First-principles data

the aqueous cleavage of the Mo-O bond of MoO2(OH)-OMoO2OH (a cluster model of MoO3) by H3PO4, 4 further explicit waters, etchant at 1 mol/L, a path on which the metal first binds the new group by r²SCAN-D4/SMD//B3LYP-D4 (remark: this method missed its lab check; the metal has fewer neighbors than in many solids, so may react far more easily than its film; the metal may hold too few waters; ωB97M-V's barriers on metals are below measured ones; forms with a further bridge, which can be much lower, were left out) -> largest free energy barrier at 25 °C measured from the reactants or any preceding minimum 40.1 kJ mol⁻¹, common logarithm of the transition-state theory (TST) rate per bond per second in 1 molar etchant at 25 °C 5.8
a-SiO2 (4.1 OH/nm²), O atom (in a molecule with no bond to the surface; bonded to C and Si; one of 2 alike) of intact adsorbed (3-aminopropyl)triethoxysilane, coverage = 0.69/nm2 by HSE06 ΔSCF on r²SCAN+rVV10 geometries (remark: not checked against measurements; one small patch, and a learned potential made the glass; the surface is metastable, as it has a lower form) -> core-level O 1s binding-energy shift (relative to O bonded to C and Si in gaseous APTES) 0.42 eV